Rh(100) slab, initially bare, with I surface coverage of 7.0 atoms per square nanometre (1.15 nm² cell) was studied in r2SCAN+rVV10 (remark: its electronic state is in doubt; r2SCAN+rVV10's magnetism here may be an artefact), where its back bonds broken per computational cell equals 0.
Within r2SCAN+rVV10, H-capped Ge(110) (H:Ge = 1:1 in the top layer) carrying 4.4 adsorbed O per nm² (1.36 nm² cell) is found to have a back bonds broken per computational cell of 0.
Within r2SCAN+rVV10, a rearranged bare (0001)-oriented beta-Si3N4 surface that has adsorbed 1.3 × 10¹⁴ HF molecules/cm² (1.50 nm² cell) is found to have a back bonds broken per computational cell of 0.
Within r2SCAN+rVV10, Nb(110) slab, initially bare, with N surface coverage of 9.8 atoms per square nanometre (0.92 nm² cell) (remark: a rebuilt layer, which a real surface needn't reach) is found to have a back bonds broken per computational cell of 2.
Within r2SCAN+rVV10, a rearranged OH-bearing amorphous SiO2 surface at an adsorbed HF coverage of 4.1 nm⁻² (1.45 nm² cell) (remark: a rebuilt layer, which a real surface needn't reach; one patch of a glass that a learned potential made) is found to have a back bonds broken per computational cell of 6.
Within r2SCAN+rVV10, Au(100) slab, initially bare, with S surface coverage of 17.8 atoms per square nanometre (1.34 nm² cell) (remark: a rebuilt layer, which a real surface needn't reach) is found to have a back bonds broken per computational cell of 150.
S-covered Si(100) at 13.5 S atoms/nm², starting from the clean p(2×2) buckled-dimer surface (1.18 nm² cell) was studied in r2SCAN+rVV10 (remark: a rebuilt layer, which a real surface needn't reach), where its back bonds broken per computational cell equals 14.
initially bare diamond(100), with symmetric dimers (2×1), after adsorbing 4.0 HF per nm² (1.01 nm² cell) was studied in r2SCAN+rVV10 (remark: r2SCAN+rVV10's magnetism here may be an artefact), where its back bonds broken per computational cell equals 0.
pristine CoSi2(111) slab with Si-Co-Si trilayer termination after N adsorption at 12.8 per nm² (1.10 nm² cell) was studied in r2SCAN+rVV10 (remark: a rebuilt layer, which a real surface needn't reach), where its back bonds broken per computational cell equals 43.
Within r2SCAN+rVV10, the (111) surface of cubic bixbyite Y2O3, initially clean, following adsorption of 0.5 HBr nm⁻² (1.94 nm² cell) is found to have a back bonds broken per computational cell of 0.
Ta(110) slab, initially bare, with O surface coverage of 6.5 atoms per square nanometre (0.92 nm² cell) was studied in r2SCAN+rVV10, where its back bonds broken per computational cell equals 0.
Within r2SCAN+rVV10, initially bare α-MoO3(010), after adsorbing 5.4 HF per nm² (1.29 nm² cell) (remark: a rebuilt layer, which a real surface needn't reach; the slab may be too thin) is found to have a back bonds broken per computational cell of 7.